Computed values

Q: What does HSE06 give for Fe on Ga's site next to a vacancy of N in wurtzite GaN [P63mc] (net spin 4 μB at charge 0 and 3 μB at charge -1) (remark: such values missed their lab check)?
A: The FWHM at 0 K of the luminescence from hole capture by a centre of charge -1 is 0.41 eV.

Task: estimate the r2SCAN result for Sb on Zr's site in monoclinic ZrO2 [P21/c] (net spin 1 μB at charge 0 and 0 μB at charge -1) (remark: one charge is never the lowest (negative U); such barriers missed their lab check, and real ones can be far lower).
Answer: classical activation energy for electron capture at charge 0, from the CC diagram 0.24 eV and Marcus barrier for conduction-band electron capture by the 0 charge state 0.21 eV